Crystal	Case	Theory	Remark	Result
a Si vacancy near the interface of Si4O5N2 on Si(001)	7.7 Å into the Si from interface 1, at a site bonded to 4 Si	TASK	one site in one model; a broken-symmetry spin state; the same calculation in HSE06 missed its lab check	effective U for charge state -1 0.35 eV
self-trapped holes (a peroxide at charge +2) in amorphous Ga-Zn oxide (Ga:Zn = 5:1)	mean over sites at the top of the valence band	HSE06 (relaxed in HSE06)	a learned potential made the glass; not checked against measurements, and a related check on crystals missed	effective two-electron correlation energy (U_eff) -0.59 eV
self-trapped holes (a peroxide at charge +2) in amorphous In-Ga-Zn oxide (In:Ga:Zn = 5:1:3)	on atoms within a few Å of an O site at the top of the valence band, originally bonded to Zn at 1.89 Å, In at 2.07 Å, In at 2.24 Å, In at 2.24 Å	r²SCAN	a learned potential made the glass; not checked against measurements, and a related check on crystals missed; a single hole may be bound too weakly; one site in one model; the holes would rather be in the valence band	effective two-electron correlation energy (U_eff) 0.33 eV
Si_i near the SiO<sub>2</sub>/Si<sub>3</sub>N<sub>4</sub> interface	2.3 Å into the amorphous Si3N4 from interface 1, bonded to 2 N at charge +2, bonded to 1 N + 3 Si at charge -2	r²SCAN	one site in one model; includes a wider rearrangement of the stack; its rebonding leaves an atom further out short of a bond; the same calculation in HSE06 missed its lab check	effective U for charge state 0 0.26 eV
Al vacancy near the interface of pseudomorphic Al<sub>0.25</sub>Ga<sub>0.75</sub>N on GaN(0001)	4.2 Å into the Al0.25Ga0.75N from interface 1, the Ga face, (0001), of GaN against Al0.25Ga0.75N, at a site bonded to 4 N	HISS	one site in one model; the defect moves or rebonds away from this site; a broken-symmetry spin state; the same calculation in HSE06 missed its lab check	effective U for charge state +2 -1.09 eV; effective U for charge state +1 1.03 eV
V_O near the a-SiO<sub>2</sub>/1L-MoS<sub>2</sub> interface	7.5 Å into the amorphous SiO2 from interface 1, at a site bonded to 2 Si	HSE06+D3(BJ)	one site in one model; includes a wider rearrangement of the stack; not converged with the cell's size; this method missed its lab check	effective U for charge state +1 -2.73 eV
V_O near the a-La<sub>2</sub>O<sub>3</sub>/a-SiO<sub>2</sub> interface	0.3 Å into the amorphous SiO2 from interface 1, at a site bonded to 2 La + 1 Si	TASK	one site in one model; not converged with the cell's size; the same calculation in HSE06 missed its lab check	effective U for charge state +1 -0.57 eV
Si vacancy near the SiO<sub>2</sub>/4H-SiC(11-20) interface	2.3 Å into the 4H-SiC from interface 1, at a site bonded to 4 C	HISS	one site in one model; the defect moves or rebonds away from this site; the same calculation in HSE06 missed its lab check	effective U for charge state -2 0.59 eV
a Si vacancy near the interface of SiO2 on relaxed Si0.75Ge0.25(001)	7.9 Å into the Si0.75Ge0.25 from interface 1, at a site bonded to 1 Ge + 3 Si	r²SCAN	one site in one model; the defect moves or rebonds away from this site; the same calculation in HSE06 missed its lab check	effective U for charge state 0 0.38 eV; effective U for charge state -1 0.28 eV
V_O near the a-HfO<sub>2</sub>/a-In<sub>2</sub>O<sub>3</sub> interface	1.0 Å into the amorphous HfO2 from interface 1, at a site bonded to 3 Hf + 1 In	HISS	one site in one model; not converged with the cell's size; a lower structure may be missing; the same calculation in HSE06 missed its lab check	effective U for charge state +1 -0.15 eV
interstitial oxygen near the interface between amorphous HfO<sub>2</sub> and the underlying amorphous Al<sub>2</sub>O<sub>3</sub>	1.5 Å into the amorphous Al2O3 from interface 1, bonded to 2 O at charge +2, bonded to 2 Al + 1 Hf at charge -2	TASK	one site in one model; not converged with the cell's size; the same calculation in HSE06 missed its lab check	effective U for charge state 0 2.41 eV; effective U for charge state -1 -1.06 eV
an As vacancy near the interface of pseudomorphic Al0.25Ga0.75As on GaAs(001)	3.5 Å into the GaAs from interface 1, at a site bonded to 4 Ga	HISS	one site in one model; the same calculation in HSE06 missed its lab check	effective U for charge state +2 -0.20 eV; effective U for charge state +1 0.94 eV; effective U for charge state 0 -0.08 eV